Simulation summary

compound & space group & system & theory & remark & result \\
\hline
RbAg3Te2 & P-1 & Co substituting for Ag (next to 7 Ag and 3 Te), 1 in 18 & DFT-r2SCAN & doubtful: the result may have an error that comes from the set-up or the analysis & mean dopant–neighbour distance over the 10 closest atoms 3.012 Å \\
BaMgLa2O5 & Immm & substitutional strontium on the barium site (Sr_Ba), on 1 of 5 sublattice sites & DFT-r2SCAN & doubtful: the result may have an error that comes from the set-up or the analysis & mean dopant–neighbour distance over the 10 closest atoms 3.015 Å \\
MgCu2Zn10 & P-1 & substitutional cobalt on the copper site (Co_Cu) (site 2 of 2), on 1 of 4 sublattice sites & DFT-r2SCAN & - & mean dopant–neighbour distance over the 10 closest atoms 2.495 Å; change in average atomic volume -0.621 % \\
ScPdSn & P-62c & substitutional nickel on the palladium site (Ni_Pd) (10-fold site), on 1 of 12 sublattice sites & DFT-r2SCAN & - & mean dopant–neighbour distance over the 10 closest atoms 2.836 Å; change in average atomic volume -0.748 % \\